Simulation summary

isolated slab with 8 metal-atom layers built from bulk P21/c HfO$_{2}$ in the (110) orientation, 2 H$_{2}$O(ads) per side per cell, cell area 38 Å² / r2SCAN+rVV10 (remark: not checked against measurements) / cation layer 1–2 spacing change vs. bulk (layer 1 at surface, avg. of both sides): -6.2 % / cation layer 2–3 spacing change vs. bulk (layer 1 at surface, avg. of both sides): 2.4 % / cation layer 3–4 spacing change vs. bulk (layer 1 at surface, avg. of both sides): -1.6 % / cation layer 4–5 spacing change vs. bulk (layer 1 at surface, avg. of both sides): 0.9 %
freestanding (101)-oriented ZrO$_{2}$ thin film 8 cation layers thick, cut from the ferroelectric orthorhombic Pca2_1 phase, polar along c, each face carrying 3 HF per 37 Å² surface cell / r2SCAN+rVV10 (remark: not checked against measurements; it may have no barrier to the lower form; only metastable) / cation interlayer relaxation Δd_1,2 vs. bulk (counted from the P+ surface): -15.1 % / cation interlayer relaxation Δd_2,3 vs. bulk (counted from the P+ surface): 6.0 % / cation interlayer relaxation Δd_3,4 vs. bulk (counted from the P+ surface): 0.9 % / cation interlayer relaxation Δd_4,5 vs. bulk (counted from the P+ surface): 0.9 % / cation interlayer relaxation Δd_5,6 vs. bulk (counted from the P+ surface): -0.6 % / cation interlayer relaxation Δd_6,7 vs. bulk (counted from the P+ surface): 3.5 %
freestanding (001)-oriented Hf$_{0.5}$Zr$_{0.5}$O$_{2}$ thin film 6 cation layers thick, cut from the ferroelectric orthorhombic Pca2_1 phase, polar axis along [001], Hf and Zr ordered in alternate layers, 1×2 supercell, F⁻ adsorbates (positive face) paired with substitutional F_O (negative face), 1 of each per 53 Å² / r2SCAN+rVV10 (remark: not checked against measurements) / cation interlayer relaxation Δd_1,2 vs. bulk (counted from the P+ surface): -2.3 % / cation interlayer relaxation Δd_2,3 vs. bulk (counted from the P+ surface): 1.4 % / cation interlayer relaxation Δd_3,4 vs. bulk (counted from the P+ surface): 0.3 % / cation interlayer relaxation Δd_4,5 vs. bulk (counted from the P+ surface): 1.7 % / cation interlayer relaxation Δd_5,6 vs. bulk (counted from the P+ surface): 0.8 %